At the SevenNet-0 (machine-learned potential) level, Be₁₂Cr in I4/mmm, tetragonal shows an energy of formation of -0.08 eV per atom. At the PBE level, WMoCo6 in P4/mmm (remark: doubtful) shows an energy of formation of -0.03 eV per atom. In the lab, Ni3Sn (LT, P63/mmc) shows a formation enthalpy of -99.6 kJ/mol (298 K, nominal composition Ni0.74Sn0.26, tin solution calorimetry). At the MACE-MPA-0 (machine-learned potential) level, Ni₃Sn in Pmmn, orthorhombic shows an energy of formation of -0.17 eV per atom. According to MACE-MPA-0 (machine-learned potential), Pb2SnTiO6 in P4mm has an energy of formation of -2.00 eV per atom. According to PBE, LaScTa₂O₈ in P2, monoclinic has an energy of formation of -3.19 eV per atom. According to LDA, Cu₂ScAlO₄ in C2/m, monoclinic has an energy of formation of -2.44 eV per atom. At the PBEsol level, HgCdSeTe in R3m, rhombohedral shows an energy of formation of -0.21 eV per atom. According to rev-vdW-DF2, PtSbTe₃ in R3̄m, rhombohedral has an energy of formation of -0.19 eV per atom. According to PBEsol, TaNb3Bi4 in Pmm2 has an energy of formation of 0.38 eV per atom. According to PBE, ZrNb2N3 in C2/m (remark: doubtful: it includes the strain energy of another functional's geometry) has an energy of formation of -1.24 eV per atom. At the LDA level, Ge₁₁C in Cm, monoclinic (remark: doubtful: it includes the strain energy of another functional's geometry) shows an energy of formation of 0.21 eV per atom. At the PBE level, Co₄HfTaSi₄ in Cmmm, orthorhombic shows an energy of formation of -0.63 eV per atom. According to r2SCAN+D3(BJ), In4Ga4SSe7 in P3m1 has an energy of formation of -0.66 eV per atom. At the PET-OMat-S (machine-learned potential) level, Ga₄PN₃ in P4̄3m, cubic shows an energy of formation of -0.29 eV per atom. At the PBE level, InAlTe3 in R-3 (remark: doubtful: it includes the strain energy of another functional's geometry) shows an energy of formation of -0.27 eV per atom. At the PBEsol level, tetragonal perovskite BaPbO₃ shows an energy of formation of -1.78 eV per atom. According to LDA, InGa₂N₃ in P3m1, trigonal (remark: doubtful: it includes the strain energy of another functional's geometry) has an energy of formation of -0.47 eV per atom. At the PBE level, BaSrHfNbO₆ in Pmmm, orthorhombic shows an energy of formation of -3.06 eV per atom. At the MS2 level, HfZrNbN₃ in Imm2, orthorhombic (remark: doubtful: it includes the strain energy of another functional's geometry) shows an energy of formation of -1.59 eV per atom. When MgAg (B2, Pm-3m) is measured, the formation enthalpy is -37.6 kJ/mol, or -0.195 eV/atom. At the PW91 level, MgAg in Cmcm, orthorhombic (remark: doubtful: it includes the strain energy of another functional's geometry) shows an energy of formation of -0.20 eV per atom. At the r2SCAN level, HfZrO₄ in Pc, monoclinic (remark: doubtful: it includes the strain energy of another functional's geometry) shows an energy of formation of -3.84 eV per atom. According to PBE, Au₃NbS₂Te₂ in Cmm2, orthorhombic has an energy of formation of -0.10 eV per atom. According to PET-OMAD-S (machine-learned potential), HfTiRuN₃ in P3m1, trigonal has an energy of formation of -1.16 eV per atom. According to PET-OMAD-S (machine-learned potential), PbSi in Pm3̄m, cubic has an energy of formation of 0.51 eV per atom. According to PBE, Sb₄NI in P3m1, trigonal (remark: doubtful: it includes the strain energy of another functional's geometry) has an energy of formation of 0.34 eV per atom. At the LDA level, Sc2In in P63/mmc (remark: doubtful: it includes the strain energy of another functional's geometry) shows an energy of formation of -0.44 eV per atom. According to MACE-MPA-0 (machine-learned potential), InGaO3 in R-3 has an energy of formation of -1.84 eV per atom. At the PBE level, ErTi₃Ni₄ in P4/mmm, tetragonal shows an energy of formation of -0.33 eV per atom. At the revPBE level, PdCoB in Fmmm, orthorhombic (remark: doubtful: it includes the strain energy of another functional's geometry) shows an energy of formation of 0.01 eV per atom. According to PBEsol, ScGa₃O₆ in P3̄m1, trigonal has an energy of formation of -2.32 eV per atom. At the PBE level, Ge₄S₂SeTe in Pmmm, orthorhombic shows an energy of formation of -0.12 eV per atom. According to rev-vdW-DF2, MoAsI in P6̄m2, hexagonal has an energy of formation of 0.09 eV per atom.